Simulation summary

1. rutile (titanium dioxide), ruthenium substitutional on titanium, charge 0, spin 1, about D2h symmetry, nucleus: O with 1 Ru at 1.95 Å and 2 Ti at 1.99 Å, 1.95 Å from the atom with the most spin, mean of 2 alike: PBEsol on HSE06 geometries a$_{iso}$(¹⁷O) 0.71 MHz, axial component of the ¹⁷O hyperfine tensor, (A∥ − A$_{iso}$)/2 4.45 MHz, oxygen-17 quadrupole coupling constant (QCC) -2.96 MHz, N↑ − N↓ in the atom's Voronoi cell 0.121 electrons
2. 4H-silicon carbide (P6$_3$mc, #186), hydrogen-vacancy pair (H$_\text{i}$–V$_\text{C}$), on the quasi-cubic site of C, net spin 0 μB at charge +1 and 1 μB at charge 0: HSE06 + one-dimensional multiphonon theory (remark: other routes probably dominate; such values missed their lab check badly, and real capture can be far faster) hole-capture cross section of the 0 charge state at 300 K, direct multiphonon process 1.7e-23 cm², hole-capture cross section of the 0 charge state at 150 K, direct multiphonon process 7.5e-24 cm², hole-capture cross section of the 0 charge state at 450 K, direct multiphonon process 6.9e-23 cm², direct multiphonon rate coefficient for hole capture at T = 300 K into the defect with initial charge q = 0 1.6e-16 cm³/s, activation energy of the hole capture cross section near 300 K for charge state 0 0.07 eV
3. AlN(10$\bar{1}$0) surface with each top-layer Al capped by one OH and each top-layer N by one H, gain peak (mostly the bend of OH bonded to Al and Hf) in the infrared difference spectrum (after less before, reacting groups only, field normal to the surface, 20 cm-1 line width) of the step O-H* + Hf(NMe2)4 → O-Hf(NMe2)3* + HNMe2, 0.9 nm² cell: r²SCAN+rVV10 (remark: not checked against measurements; noisy force constants; the product may have lower forms) gain in integrated IR intensity per cell, taken as that of one line of matching height 44 km/mol
4. first transition state in the aqueous cleavage of the In-O bond of [In(OH)3-OSi(OH)3]⁻ (a cluster model of a silicate of In) by HF2⁻, 3 further explicit waters, etchant at 1 mol/L, a path on which the metal first binds the new group; at this point: In-F forms: B3LYP-D4/C-PCM (remark: continuum solvation is poor at so high a charge) magnitude of the imaginary frequency ν‡ 65 cm⁻¹
5. reaction Al(CH$_3$)* → Al* + CH$_3$* on Al-terminated Ni$_2$Al$_3$(10$\bar{1}$1): harmonic transition-state theory on rev-vdW-DF2 (remark: this method missed its lab check on barriers; the barrier may be too low, as DFT didn't follow the whole path) log₁₀ of the forward rate constant k$_f$ (s⁻¹) at 200 °C 4.6, log₁₀ of the forward rate constant k$_f$ (s⁻¹) at 300 °C 5.9, log₁₀ of the forward rate constant k$_f$ (s⁻¹) at 400 °C 6.8, 300 °C reverse rate constant per site at unit coverages, log10(k/s⁻¹) 4.4
6. H-terminated Si$_{0.5}$Ge$_{0.5}$(100)-(2×1) with one H per dimer atom, etch step (*Ge)2(*SiH)Ge• + C2F6(g) → (*Ge)2(*SiH)GeF + CF3(CF2)(g) (the dangling bond taking F from C2F6), 1.22 nm² cell: rev-vdW-DF2//r²SCAN+rVV10 (remark: r2SCAN+rVV10 missed its lab check on barriers; one random arrangement of the alloy; semilocal DFT tends to lower or remove radicals' barriers) activation energy from the adsorbed state 1.09 eV, TS energy relative to isolated reactants 0.87 eV, reverse activation barrier with respect to the adsorbed final state 0.60 eV, overall activation energy (maximum energy rise from any state to any later state, desorption included) 1.09 eV
7. bare a-InGaZnO$_4$ (amorphous InGaZnO$_4$) surface, band of the rock of CH3 bonded to Al (mixed with the Zn-O stretch of O bonded to Al and three Zn; Al-C stretch of CH3 bonded to Al; the 4th highest in wavenumber of 4 such; one mode per cell) at the reacting site before the step AlMe2* → AlMe* + Me* (earlier: AlMe3 monomer dissociates at its bond to Me), 1.2 nm² cell: rev-vdW-DF2 (remark: not checked against measurements; one small patch, and a learned potential made the glass) integrated IR absorption intensity per cell, polarised along the surface normal 2.1 km/mol
8. ferroelectric o-phase (Pca21) Hf$_{0.5}$Zr$_{0.5}$O$_2$ (111) layer between two grounded Ru (0001) contacts, 6 cation planes thick, ordered alloy, hcp Ru strained to fit the film, abrupt single-domain model, polarization counted from cubic fluorite, with Sc in place of all the outermost cations and 1/2 O removed for each outermost cation at its top interface, polarized away from the top interface: PBEsol with a finer k-mesh on r²SCAN+rVV10 geometries (remark: the same calculation in HSE06 missed its lab check) electron barrier Φ$_e$ at the interface with negative bound polarization charge 1.90 eV, n-type Schottky barrier with polarisation pointing towards the interface 1.71 eV, hole Schottky barrier height with polarization pointing away from the interface 2.08 eV, p-type Schottky barrier with polarisation pointing towards the interface 2.27 eV